Computed values

TeO2 in P212121, Ni substituting for Te, 12.5% Ni by B3LYP → calculated largest E_g near the Fermi energy 3.158 eV, calculated HOMO-LUMO gap 3.158 eV, total magnetic moment per cell 2 μ_B, largest atomic spin magnetic moment 1.701 μ_B [observed: undoped TeO2 (amorphous): optical gap 3.37 eV]
ZnTiSiO5 in Cc, Al substituting for Si, 1 in 4 by hybrid DFT (HSE06) → calculated largest E_g near the Fermi energy 2.344 eV, calculated HOMO-LUMO gap 2.326 eV, total magnetic moment per cell 1 μ_B, largest atomic spin magnetic moment 0.797 μ_B